crystal; space group; system; functional; remark; DOS near EF (about ±0.2 eV) [states/eV per atom]
Rh8W; I4/mmm; -; r2SCAN+D3(BJ); -; 0.906
Al3Ga2Mg2; C2/m; (110)-oriented surface, thickness t = 11.2 Å; LDA; doubtful; 0.344